DFT results

surface-hydroxylated α-Al$_{2}$O$_{3}$(0001) with bridge-bonded OH at an areal density of 15.3 nm⁻², band of the antisymmetric Mo-F stretch of F bonded to Mo (mixed with the bend of OH bonded to two Al; the higher in wavenumber of 2 such; one mode per cell) at the reacting site after the step O-H* + MoF6 → O-MoF5* + HF, 1.4 nm² per periodic cell / r2SCAN+rVV10 (remark: the product may have lower forms) / mean length of the stretching bonds: 1.878 Å / Cartesian force constant between the bond's two atoms (along the bond): 19.5 eV/Å²
a-SiO$_{2}$ (4.1 OH/nm²), band of the O-C stretch of CH3 bonded to O (mixed with the skeletal bend at Si bonded to C and three O; Si-O stretch of O bonded to C and Si; the higher in wavenumber of 2 such; one mode per cell) at the reacting site after the step O-H* + SiPh(OMe)3 → O-SiPh(OMe)2* + MeOH, 1.5 nm² per periodic cell / r2SCAN+rVV10 (remark: one small patch, and a learned potential made the glass; the product may have lower forms) / mean length of the stretching bonds: 1.426 Å / Cartesian force constant between the bond's two atoms (along the bond): 20.6 eV/Å² / share of the named motion in the band: 49 %
β-Si$_{3}$N$_{4}$(0001) with surface densities of 6.0 nm⁻² for NH$_{2}$ and 6.0 nm⁻² for NH, band of the symmetric N-H stretch of NH2 bonded to Si (one mode per cell) at the reacting site before the step N-MoF5* + N2H4 → N-MoF4(NHNH2)* + HF (earlier: MoF6 binds at N-H and loses F as HF; one surface proton had also moved), 1.5 nm² per periodic cell / r2SCAN+rVV10 / mean length of the stretching bonds: 1.012 Å / Cartesian force constant between the bond's two atoms (along the bond): 41.8 eV/Å²
Si(001)-(2×1) slab with the remaining surface sites passivated by hydrogen, band of the Si-H stretch of SiH2 bonded to two Si (the lower in wavenumber of 2 such; one mode per cell) at the reacting site before the step Cl* + H* → HCl(g) (with one atom from each of two neighbouring top atoms that aren't dimerised (SiH-Cl and SiH-H); each site atom also has an outer H), 2.4 nm² per periodic cell / rev-vdW-DF2 / mean length of the stretching bonds: 1.504 Å
(OH + H)/Ge(100)-(2×1) with one pair on every dimer and all pairs oriented alike along the row, band of the Hf-Cl stretch of Cl bonded to Hf (the higher in wavenumber of 2 such; one mode per cell) at the reacting site after the step O-H* + HfCl4 → O-HfCl3* + HCl, 1.3 nm² per periodic cell / rev-vdW-DF2 (remark: the product may have lower forms) / mean length of the stretching bonds: 2.341 Å
(10-10) surface of AlN with one NH$_{2}$ group bonded to each outermost aluminum and one hydrogen atom to each outermost nitrogen, band of the N-H stretch of weakly hydrogen-bonded NH bonded to three Al (one mode per cell) at the reacting site after the step N-H* + SiMe3(NMe2) → N-SiMe3* + HNMe2, 0.9 nm² per periodic cell / r2SCAN+rVV10 (remark: the product may have lower forms) / mean length of the stretching bonds: 1.025 Å / Cartesian force constant between the bond's two atoms (along the bond): 37.9 eV/Å² / hydrogen-bond length from H to N: 2.50 Å
hydroxyl-terminated monoclinic HfO$_{2}$(-111) with 2.3 terminal and 2.3 bridged OH per nm², band of the symmetric C-O stretch of O bonded to C and Hf (mixed with the C-C stretch of C bonded to C and two O; skeletal bend at C bonded to C and two O; one mode per cell) at the reacting site after the step OH* + CF3COOH → O2CCF3* + H2O, 1.3 nm² per periodic cell / GGA-PBEsol (remark: the product may have lower forms) / mean length of the stretching bonds: 1.264 Å
hydroxylated monoclinic ZrO$_{2}$(-111) slab carrying 2.3 terminal OH groups, 2.3 bridging OH groups and 2.3 H$_{2}$O molecules per square nanometer, band of the free O-H stretch of hydrogen-bonded OH2 bonded to Zr (3 modes per cell), 1.3 nm² per periodic cell / r2SCAN+rVV10 / mean length of the stretching bonds: 0.968 Å / Cartesian force constant between the bond's two atoms (along the bond): 46.8 eV/Å²